Computed values

| Formula | Method | Minimum first-shell distance around Na [angstrom] | Maximum first-shell bond length around sodium [angstrom] |
|---|---|---|---|
| α-sodium iridate | DFT (PBE) | 2.288 | 2.531 |